First-principles data

cesium sodium magnesium phosphide CsNaMg2P2 (space group P4mm); PET-OMat-S (machine-learned potential); minimum optical phonon frequency ω_min at the Γ point (imaginary modes negative) 59.04 cm^-1; κ_l,avg (300 K) 1.300 W/(m K); lattice thermal conductivity perpendicular to the c axis at room temperature 1.741 W/(m K); κ_L,c(300 K) 0.419 W/(m K); orientation-averaged phonon thermal conductivity at room temperature for isotopically pure material 1.308 W/(m K)
Zr-Zn-In compound ZrZnIn2 (space group P4/mmm), under 1.5 GPa pressure; r2SCAN; minimum optical phonon frequency ω_min at the Γ point (imaginary modes negative) 110.7 cm^-1